First-principles data

tetragonal Ti2TaGe2(100) (space group P4/mbm, tetragonal) (thickness t = 10.2 Å) was studied in DFT-PBEsol, where its specific surface energy equals 2.57 J/m2. Within DFT (LDA), monoclinic Rb2AgCl7(010) (space group C2/m, monoclinic) (thickness t = 10.3 Å) (remark: doubtful: it includes the strain energy of another functional's geometry) is found to have a specific surface energy of 0.18 J/m2. Within DFT-PBEsol, neutral interstitial S in triclinic CdSb6S8I4 (space group P-1, triclinic) (38-site supercell) (remark: doubtful: this method may have relaxed the cell to another structure than the given one) is found to have a calculated widest DOS gap near the Fermi level E_F of 1.083 eV and a calculated energy of the lowest unoccupied state relative to the highest occupied state of 1.083 eV. trigonal La2Pd6Al (space group P-3m1, trigonal) was studied in DFT-PBEsol, where its formation energy per atom equals -0.84 eV atom⁻¹. monoclinic Ru3Ni2Al5 (space group P2/m, monoclinic) was studied in SevenNet-l3i5 (machine-learned potential), where its formation energy per atom equals -0.71 eV atom⁻¹. Within DFT-r2SCAN, orthorhombic CrPdAs (space group Pnma, orthorhombic) is found to have a density of electronic states g(E) within roughly 0.4 eV on either side of the Fermi level of 0.340 states/eV per atom, an electron spin polarization in an energy window around E_F of 26.25 % and a maximum local spin moment of 3.453 μ_B. Within DFT-PBEsol, Zn substituting for Pd (4-fold site) in orthorhombic La2FePd3As4 (space group C222, orthorhombic) (substituted fraction x = 1/9) (remark: not the ground state; doubtful) is found to have a M_tot per cell of 6.014 μ_B. Co substituting for Pt in rhombohedral Pt2Ni3 (space group R-3m, rhombohedral) (substituted fraction x = 1/14) was studied in PBEsol+DMFT, where its largest persistent d-electron local moment in the paramagnet equals 1.182 μ_B and its maximum equal-time d-shell moment equals 1.753 μ_B. Neutral antisite Zn on the Mg sublattice in cubic ordered Mg0.5Zn0.5La (space group Fm-3m, cubic) (32-atom cell, μ_i = μ_i(pure element)) was studied in DFT-r2SCAN, where its formation enthalpy equals -0.65 eV. Within optB88-vdW, Na substituting for Si in hexagonal Y5Si3 (space group P63/mcm, hexagonal) (16.7% Na-doped) is found to have a density of electronic states g(E) within roughly 0.4 eV on either side of the Fermi level of 0.852 states/eV per atom. Within DFT-r2SCAN, monoclinic Fe2Co2Al7(010) (space group C2/m, monoclinic) (thickness t = 7.4 Å) (remark: doubtful) is found to have a work function φ of 4.04 eV. Cl substituting for S in monoclinic Ag2HgGeSTe3 (space group Cm, monoclinic) (substituted fraction x = 1/4) was studied in DFT (LDA), where its calculated energy of the lowest unoccupied state relative to the highest occupied state equals 0.000 eV.